We ran r2SCANh on Ca4 O9 Ta2 (P3̄c1, trigonal) and found that its formation enthalpy is -3.34 eV per atom. We ran r2SCAN+rVV10 on As1 Cu2 (P4/nmm, tetragonal) and found that its shear modulus is 34 GPa and its Young modulus is 93 GPa. We ran derived from AMSET without the carriers' screening of phonons (r2SCAN's bands fitted to HSE06's, with spin-orbit coupling), and from the phonons' Boltzmann equation (r2SCAN+rVV10) on In1 Rb1 Te2 (I4/mcm, tetragonal) and found that its figure of merit zT at 900 K and optimal electron doping, with κl scaled from its 300 K value is 1.016. We ran r2SCAN meta-GGA on the (310) surface plane of Ir1 Mo3 (Pm3̄n, cubic) and found that its work function is 4.40 eV. When silicon monosulfide (SiS) (Cmcm, orthorhombic) is calculated with r2SCAN meta-GGA, the formation enthalpy is -0.49 eV per atom. When HfTi5N5 (C2/m) is calculated with r2SCAN meta-GGA, the density ρ is 6.84 g/cc, the decomposition energy ΔEd (compound minus competing phases) is 36 meV/atom, the E_coh is 6.69 eV per atom and the DOS(EF) is 0.50 per eV per atom. We ran HSE06 hybrid DFT on Al1 Cd1 Cu1 Te3 (Cc, monoclinic) and found that its formation enthalpy is -0.53 eV per atom. When Ba3 Ce1 S7 (Imm2, orthorhombic) is calculated with r2SCAN+rVV10, the shear modulus is 23 GPa and the Young modulus is 59 GPa. When the (01-12) surface of Ti5Si2N3 (R-3m) is calculated with r2SCAN meta-GGA, the work function is 3.45 eV. We ran r2SCAN meta-GGA on Al1 Fe4 Ge1 (P3m1, trigonal) and found that its density ρ is 7.29 g/cc, its decomposition energy ΔEd (compound minus competing phases) is 100 meV/atom, its E_coh is 4.40 eV per atom and its DOS(EF) is 0.84 per eV per atom. When As1 Sc2 Se1 (R3̄m, rhombohedral) is calculated with linear response in r2SCAN, the electron-phonon mass enhancement parameter λ is 0.28. When Np1 O12 Sc6 (R3̄, rhombohedral) is calculated with r2SCAN meta-GGA, the V/N is 11.8 Å^3/atom. When Nb3 S6 Te2 W1 (Imm2, orthorhombic) is calculated with r2SCAN meta-GGA, the photon-energy span of the hyperbolic band is 0.07 eV, the C*ab is 4, the CIELAB L* is 66, the a* value is 2, the CIELAB yellow-blue coordinate b* is -4 and the minimum plasma energy over polarizations is 0.68 eV. We ran HSE06 with spin-orbit coupling where it matters, at 300 K on Cd1 Ga4 Sb4 Se1 (R3m, rhombohedral) and found that its HSE06 electron DOS mass is 0.05 m_0. We ran HSE06 hybrid DFT on Ag1 In1 Po4 Zn2 (I4̄2m, tetragonal) and found that its calculated minimum direct band gap is 0.08 eV and its calculated Eg (with SOC) is 0.00 eV. When Ag2 Ga1 In1 Te4 (I4̄, tetragonal) is calculated with r2SCAN's bands fitted to HSE06's (with spin-orbit coupling), the band-gap energy of the bands employed, from HSE06 with spin-orbit coupling (SOC) is 0.89 eV.